DFT results

At the DFT-HSE06 level, tetragonal intermetallic SrTaPt [P4/nmm] shows a lowest zone-center optical phonon frequency (negative if imaginary) of 77.99 1/cm.
According to MACE-MPA-0 (machine-learned potential), HfPt3B [Pm-3m] (on the lattice of HfRh3B) has a lowest zone-center optical phonon frequency (negative if imaginary) of -57.02 1/cm.
According to PET-OMAD-S (machine-learned potential), monoclinic lanthanum gallium selenide LaGaSe2 [P21] (at 1 GPa) has a lowest zone-center optical phonon frequency (negative if imaginary) of 27.19 1/cm.
At the DFT-PBEsol level, tetragonal intermetallic HfZrMoRh [P4mm] shows a lowest zone-center optical phonon frequency (negative if imaginary) of 96.92 1/cm, a ρ_ab (phonon-limited, 300 K) of 24.26 micro-ohm cm, a phonon resistivity ρ_ph parallel to c at T = 300 K of 27.83 micro-ohm cm, a λ_e-ph of 0.506 and an electron mean free path (EMFP) at 300 K of 5.236 nm.
At the DFT-PBEsol level, HfZrIn [P4/nmm] (-2.4% biaxial strain in the (110) plane) shows a lowest zone-center optical phonon frequency (negative if imaginary) of 69.34 1/cm.
At the DFT-PBEsol level, tetragonal rubidium sodium selenide RbNaSe [P4/nmm] shows a lowest zone-center optical phonon frequency (negative if imaginary) of 60.38 1/cm, an average high-frequency dielectric constant of 4.014, a directionally averaged long-wavelength refractive index of 2.003 and a birefringence n_∥ − n_⊥ relative to the optic axis of -0.007.
According to PET-OMat-S+D3(BJ) (machine-learned potential), hexagonal ordered Ba0.5Ca0.5As [P-6m2] has a lowest zone-center optical phonon frequency (negative if imaginary) of 84.03 1/cm.
At the DFT-r2SCAN level, rhombohedral Na3 S1 Se3 Ta1 [R3m] (on the lattice of Ag3TaSSe3) shows a lowest zone-center optical phonon frequency (negative if imaginary) of -79.66 1/cm, an average high-frequency dielectric constant of 3.161, a directionally averaged long-wavelength refractive index of 1.778 and a birefringence n_∥ − n_⊥ relative to the optic axis of -0.045.
According to CHGNet 0.3.0 (machine-learned potential), CrB-type YSi (-4.5% uniaxial strain along [010]) has a lowest zone-center optical phonon frequency (negative if imaginary) of 79.66 1/cm.
At the DFT-r2SCAN level, orthorhombic Al1 B1 In1 P3 [Pmn21] shows a lowest zone-center optical phonon frequency (negative if imaginary) of 64.48 1/cm, a κ_l,avg (300 K) of 17.99 W/(m K) and a κ_l,avg (300 K, no isotope scattering) of 18.07 W/(m K).
According to rVV10, trigonal H6 Li2 O6 Pt1 [P-3] (-1.5% biaxial strain in the (0001) plane) has a lowest zone-center optical phonon frequency (negative if imaginary) of 166.2 1/cm.
According to HSE06+D3, monoclinic ruthenium oxide RuO4 [C2/c] (at 6 GPa) has a lowest zone-center optical phonon frequency (negative if imaginary) of 72.65 1/cm.
According to DFT-r2SCAN, monoclinic VBiO4 [C2/c] has a lowest zone-center optical phonon frequency (negative if imaginary) of 55.46 1/cm.
At the DFT-PBEsol level, rhombohedral intermetallic BaCuZnGa [R3m] shows a lowest zone-center optical phonon frequency (negative if imaginary) of 62.58 1/cm.
According to PET-OMAD-S+D3(BJ) (machine-learned potential), Al8PAs5Sb2 [R3m] has a lowest zone-center optical phonon frequency (negative if imaginary) of 31.31 1/cm, a κ_l,avg (300 K) of 18.74 W/(m K), a 300 K lattice thermal conductivity (LTC) transverse to the c axis of 22.48 W/(m K), a lattice thermal conductivity κ_L along c at 300 K of 11.26 W/(m K) and a κ_l,avg (300 K, no isotope scattering) of 18.85 W/(m K).
According to DFT-PBEsol, orthorhombic intermetallic V5Mo3 [Pmm2] has a lowest zone-center optical phonon frequency (negative if imaginary) of 141.8 1/cm, a λ_e-ph of 0.506 and an electron mean free path (EMFP) at 300 K of 5.483 nm.
According to DFT-PBEsol, trigonal aluminum indium tungsten oxide AlInWO6 [P312] (+1% biaxial strain in the (10-10) plane) has a lowest zone-center optical phonon frequency (negative if imaginary) of 110.1 1/cm, an average high-frequency dielectric constant of 5.891 and a directionally averaged long-wavelength refractive index of 2.427.
According to PET-MAD-S 1.6 (machine-learned potential), monoclinic Al2 B2 Ga1 N5 [Cm] (+3.6% shear strain between [001] and [010]) has a lowest zone-center optical phonon frequency (negative if imaginary) of 180.0 1/cm.
According to DFT-PBEsol, MgZn2O3 [I-4m2] has a lowest zone-center optical phonon frequency (negative if imaginary) of 113.0 1/cm, a κ_l,avg (300 K) of 31.28 W/(m K), a 300 K lattice thermal conductivity (LTC) transverse to the c axis of 34.66 W/(m K) and a κ_l,avg (300 K, no isotope scattering) of 33.72 W/(m K).
At the DFT-PBEsol level, Ti2AlN MAX phase (+2% uniaxial strain along [1-100]) shows a lowest zone-center optical phonon frequency (negative if imaginary) of 105.4 1/cm.
At the Stillinger-Weber (force field) level, HgZn3Se2Te2 [Pm] shows a lowest zone-center optical phonon frequency (negative if imaginary) of 56.74 1/cm.
At the vdW-DF2 level, zircon ScVO4 (at 8 GPa) shows a lowest zone-center optical phonon frequency (negative if imaginary) of 61.41 1/cm.
According to DFT-HSE06, CaFe2As2 [P-3m1] (remark: not the ground state; doubtful) has a lowest zone-center optical phonon frequency (negative if imaginary) of -324.0 1/cm.
At the DFT-PBEsol level, NbCoMo4 [Cmm2] (+2.4% biaxial strain in the (001) plane, other dimensions held) shows a lowest zone-center optical phonon frequency (negative if imaginary) of -58.83 1/cm.
At the DFT-PBEsol level, monoclinic Be4 C1 N8 Si3 [C2] (-1.2% uniaxial strain along [001]) shows a lowest zone-center optical phonon frequency (negative if imaginary) of 188.9 1/cm, an average high-frequency dielectric constant of 4.596 and a directionally averaged long-wavelength refractive index of 2.144.
According to DFT-PBEsol, trigonal vanadium tantalum niobium carbide VTa4NbC6 [P3m1] has a lowest zone-center optical phonon frequency (negative if imaginary) of 80.71 1/cm.
At the DFT-PBEsol level, Sc2GaN3 [P3m1] shows a lowest zone-center optical phonon frequency (negative if imaginary) of 90.05 1/cm.
According to DFT (LDA), AlB2-type YB2 has a lowest zone-center optical phonon frequency (negative if imaginary) of 360.7 1/cm.
At the r²SCAN+D3(BJ) level, rhombohedral bismuth aluminum selenide BiAlSe3 [R3m] shows a lowest zone-center optical phonon frequency (negative if imaginary) of 48.34 1/cm.
At the DFT-r2SCAN level, VPd [P4/mmm] shows a lowest zone-center optical phonon frequency (negative if imaginary) of 161.6 1/cm.
At the DFT-r2SCAN level, AgZnAsSe4 [I-4] shows a lowest zone-center optical phonon frequency (negative if imaginary) of 45.38 1/cm.
According to BLYP, tetragonal intermetallic Li2MgZnBi2 [P-4m2] has a lowest zone-center optical phonon frequency (negative if imaginary) of 34.61 1/cm.